quartz-type SiO2(0001)–CuPd(110) interface / r²SCAN+rVV10 with HSE06 band edges / Φ_Bn 2.59 eV
orthorhombic CaAg(010) on a tetragonal KN3(100) substrate / r²SCAN+rVV10 with HSE06 band edges (remark: this method failed a lab check: a barrier's change between two metals on one substrate) / Φ_Bn 1.00 eV / Φ_Bp 4.52 eV
cubic YB12(100) on an orthorhombic La2TiO5(001) substrate / r²SCAN+rVV10 with HSE06 band edges (remark: this method failed a lab check: a barrier's change between two metals on one substrate) / Φ_Bn 1.25 eV / Φ_Bp 3.85 eV
Pd(111) on HfSiO4(101) (zircon structure) / r²SCAN+rVV10 with HSE06 band edges / Φ_Bn 4.56 eV
Co–Ge(110) interface / r²SCAN with HSE06 band edges / Φ_Bn 0.627 eV / Φ_Bp 0.0260 eV [measured: Co on Ge: Schottky barrier for electrons = 0.5 eV (300 K, n-type; average where reported values spread)]
amorphous Si0.6La0.4O1.31N0.33 on 4H-SiC / r²SCAN with hybrid band edges (remark: a learned potential made the glass; this method failed a lab check: barrier for electrons) / conduction band lineup (Si0.6La0.4O1.31N0.33 measured from 4H-SiC) 1.41 eV
cubic TiN(100) on an orthorhombic YCuS2(100) substrate / r²SCAN+rVV10 with HSE06 band edges (remark: this method failed a lab check: a barrier's change between two metals on one substrate) / Φ_Bn 0.688 eV / Φ_Bp 1.96 eV
1L HfS2 in contact with Al(100) / r²SCAN+rVV10 with HSE06 band edges (remark: this method failed a lab check: a barrier's change between two contacts, against spectra) / Φ_Bn 0.309 eV / Φ_Bp 1.74 eV
Sc0.6Hf0.4O1.7/GaN insulator-semiconductor interface / r²SCAN with hybrid band edges (remark: a learned potential made the glass; this method failed a lab check: barrier for electrons) / conduction band lineup (Sc0.6Hf0.4O1.7 measured from GaN) 1.79 eV
baddeleyite-type ZrO2(111)–RuAl(110) interface / r²SCAN+rVV10 with HSE06 band edges / Φ_Bn 1.66 eV
tetragonal WSi2(110) on a hexagonal GaN(11-20) substrate, coincidence cell 2 / r²SCAN+rVV10 with HSE06 band edges (remark: this method failed a lab check: a barrier's change between two metals on one substrate) / Φ_Bn 0.994 eV / Φ_Bp 2.21 eV
Pmmn RuB2(110) on P4mm PbTiO3(100) / r²SCAN+rVV10 with HSE06 band edges (remark: this method failed a lab check: a barrier's change between two metals on one substrate) / Φ_Bn 0.531 eV / Φ_Bp 2.33 eV
tetragonal Ta2Ni(101) on a tetragonal InGaAs2(100) [zincblende (110)] substrate / r²SCAN+rVV10 with HSE06 band edges (remark: this method failed a lab check: a barrier's change between two metals on one substrate) / Φ_Bn 0.0464 eV / Φ_Bp 0.513 eV
cubic PdCu3(110) on a rhombohedral RbYS2(10-14) substrate / r²SCAN+rVV10 with HSE06 band edges (remark: this method failed a lab check: a barrier's change between two metals on one substrate) / Φ_Bn 0.793 eV / Φ_Bp 2.43 eV
Fm-3m Pb(111) on P63cm YInO3(11-20) / r²SCAN+rVV10 with HSE06 band edges (remark: this method failed a lab check: a barrier's change between two metals on one substrate) / Φ_Bn 0.195 eV / Φ_Bp 3.38 eV
Ga on AlAs(110) / r²SCAN with HSE06 band edges (remark: this method failed a lab check: a barrier's change between two contacts on one III–V crystal; this method failed a lab check: a barrier's change between two nitrides or other such compounds on Si or Ge) / Φ_Bn 1.02 eV / Φ_Bp 0.977 eV
tetragonal Hf2Si(001) on a cubic AlP(110) substrate / r²SCAN+rVV10 with HSE06 band edges (remark: this method failed a lab check: a barrier's change between two metals on one substrate) / Φ_Bn 0.869 eV / Φ_Bp 1.40 eV
P63/mmc Hf(0001) on Pnna BiTaO4(010), fit 2 / r²SCAN+rVV10 with HSE06 band edges (remark: this method failed a lab check: a barrier's change between two metals on one substrate) / Φ_Bn 1.00 eV / Φ_Bp 3.21 eV
Hf-terminated SrHfO3(010)–Pt(001) interface / r²SCAN+rVV10 with HSE06 band edges / Φ_Bn 3.24 eV
Al0.6Ho0.4O1.5/GaN insulator-semiconductor interface / r²SCAN with hybrid band edges (remark: a learned potential made the glass; this method failed a lab check: barrier for electrons; 4f levels left out) / conduction band lineup (Al0.6Ho0.4O1.5 measured from GaN) 2.31 eV
face-centered cubic Rh(110) on an orthorhombic AlInN2(100) [wurtzite (11-20)] substrate / r²SCAN+rVV10 with HSE06 band edges (remark: this method failed a lab check: a barrier's change between two metals on one substrate) / Φ_Bn 0.862 eV / Φ_Bp 1.65 eV
Pm-3m YMg(110) on F-43m ScPdSb(100), fit 3 / r²SCAN+rVV10 with HSE06 band edges (remark: this method failed a lab check: a barrier's change between two metals on one substrate) / Φ_Bn 0.427 eV / Φ_Bp -0.0268 eV
Im-3m Nb(110) on P-3m1 SrZn2As2(10-11), fit 3 / r²SCAN+rVV10 with HSE06 band edges (remark: this method failed a lab check: a barrier's change between two metals on one substrate) / Φ_Bn 0.436 eV / Φ_Bp 0.652 eV
face-centered cubic Au(100) on a tetragonal PrOI(001) substrate / r²SCAN+rVV10 with HSE06 band edges (remark: this method failed a lab check: a barrier's change between two metals on one substrate; 4f levels left out) / Φ_Bn 1.87 eV / Φ_Bp 2.45 eV
CoSi–ZnSe(001) interface / r²SCAN with HSE06 band edges (remark: this method failed a lab check: a barrier's change between two contacts on one III–V crystal; this method failed a lab check: a barrier's change between two nitrides or other such compounds on Si or Ge) / Φ_Bn 1.37 eV / Φ_Bp 0.924 eV
NiSi–In2AsP(001) interface / r²SCAN with HSE06 band edges (remark: this method failed a lab check: a barrier's change between two contacts on one III–V crystal; this method failed a lab check: a barrier's change between two nitrides or other such compounds on Si or Ge) / Φ_Bn 0.109 eV / Φ_Bp 0.642 eV
orthorhombic CuSe2(010) on a monoclinic Cu2GeS3(010) substrate / r²SCAN+rVV10 with HSE06 band edges (remark: this method failed a lab check: a barrier's change between two metals on one substrate) / Φ_Bn 0.662 eV / Φ_Bp 0.568 eV
Sr–GaSb(110) interface / r²SCAN with HSE06 band edges (remark: this method failed a lab check: a barrier's change between two contacts on one III–V crystal; this method failed a lab check: a barrier's change between two nitrides or other such compounds on Si or Ge) / Φ_Bn 0.436 eV / Φ_Bp 0.102 eV
Pnma PtSi(011) on I4/mmm K2HgO2(110) / r²SCAN+rVV10 with HSE06 band edges (remark: this method failed a lab check: a barrier's change between two metals on one substrate) / Φ_Bn 0.756 eV / Φ_Bp 2.53 eV
Ti2AlC–Si(111) interface / r²SCAN with HSE06 band edges (remark: this method failed a lab check: a barrier's change between two nitrides or other such compounds on Si or Ge) / Φ_Bn 0.211 eV / Φ_Bp 0.908 eV
body-centered cubic Ta(110) on a hexagonal YCuO2(10-10) substrate / r²SCAN+rVV10 with HSE06 band edges (remark: this method failed a lab check: a barrier's change between two metals on one substrate) / Φ_Bn 1.30 eV / Φ_Bp 2.63 eV
ZrSiO4(100)–Au(111) interface / r²SCAN+rVV10 with HSE06 band edges / Φ_Bn 2.36 eV